At the r2SCAN level, BaNiSi$_2$ (Pmmn) shows a N(E$_F$) of 0.40 per eV per atom.

According to r2SCAN, Y$_2$Zn$_{16}$Ga (R3m) has a N(E$_F$) of 0.18 per eV per atom.

According to r2SCAN, MgInGa$_4$ (Immm) has a N(E$_F$) of 0.34 per eV per atom.

At the r2SCAN level, TiMo$_3$Mn$_2$B$_4$ (Amm2) shows a N(E$_F$) of 0.40 per eV per atom.

According to r2SCAN, Cu$_2$MnTi$_3$S$_8$ (R$\bar{3}$m) has a N(E$_F$) of 0.29 per eV per atom.

According to r2SCAN, Sr2Ca2Pd15 (R-3m) has a N(E$_F$) of 0.90 per eV per atom.

At the r2SCAN level, Sr$_3$NiAg (C2/m) shows a N(E$_F$) of 0.73 per eV per atom.

At the r2SCAN level, Y$_2$Ni$_3$Ru (R$\bar{3}$m) shows a N(E$_F$) of 0.74 per eV per atom.

At the r2SCAN level, Pt$_5$GaP (P4/mmm) shows a N(E$_F$) of 0.14 per eV per atom.

At the r2SCAN level, La$_2$NiGa$_7$ (I4$_1$md) shows a N(E$_F$) of 0.25 per eV per atom.

According to r2SCAN, GdCoAl4Si2 (P4/mmm) has a N(E$_F$) of 0.21 per eV per atom.

At the r2SCAN+rVV10 level, FeRuS$_2$ (P$\bar{4}$m2) shows a N(E$_F$) of 0.080 per eV per atom.

At the r2SCAN level, SrLaAg$_2$Ge$_2$ (P$\bar{3}$m1) shows a N(E$_F$) of 0.51 per eV per atom.

At the r2SCAN level, La$_3$ZrP$_5$ (P6$_3$/mcm) shows a N(E$_F$) of 0.24 per eV per atom.

At the r2SCAN level, MgNi2Al (Fm-3m) shows a N(E$_F$) of 0.54 per eV per atom.

At the r2SCAN level, SrMg2Zn (P4/nmm) shows a N(E$_F$) of 0.57 per eV per atom.

According to r2SCAN, RhSi$_4$P$_4$ (P1) has a N(E$_F$) of 0.39 per eV per atom.

At the r2SCAN+rVV10 level, BaSr$_3$Ir (Cmcm) shows a N(E$_F$) of 0.62 per eV per atom.

At the r2SCAN level, Pr$_2$Tl (Pmmn) shows a N(E$_F$) of 0.59 per eV per atom.

At the r2SCAN level, Ba$_3$Au$_2$Al$_4$ (C2/m) shows a N(E$_F$) of 0.62 per eV per atom.

According to r2SCAN, Fe$_3$Al$_{13}$ (R3c) has a N(E$_F$) of 0.42 per eV per atom.

According to r2SCAN, Nb$_2$Rh$_3$Pd$_3$ (Pmmm) has a N(E$_F$) of 0.47 per eV per atom.

According to r2SCAN, CaLa$_2$Ga$_6$ (P6/mmm) has a N(E$_F$) of 0.46 per eV per atom.

At the r2SCAN level, SrLaRhO$_4$ (I4mm) shows a N(E$_F$) of 0.044 per eV per atom.

At the r2SCAN+rVV10 level, NiCoTe2 (Ibam) shows a N(E$_F$) of 0.54 per eV per atom.

According to r2SCAN, TaNb$_2$Mo$_2$ (Cmcm) has a N(E$_F$) of 0.75 per eV per atom.

At the r2SCAN level, tetragonal ErCo2Ge2 (I4/mmm, #139) shows a N(E$_F$) of 0.47 per eV per atom.

According to r2SCAN, D023 MgAg$_3$ has a N(E$_F$) of 0.24 per eV per atom.

At the r2SCAN+rVV10 level, Tl$_2$ThPuSe$_4$ (P2/m) shows a N(E$_F$) of 0.24 per eV per atom.

According to r2SCAN, La$_5$Co$_2$Ga (I4/mcm) has a N(E$_F$) of 0.73 per eV per atom.

According to r2SCAN, Rh$_3$Zn$_2$Ga (Cmmm) has a N(E$_F$) of 0.32 per eV per atom.

At the r2SCAN level, Ba$_2$Pd$_6$Bi (C2/m) shows a N(E$_F$) of 0.59 per eV per atom.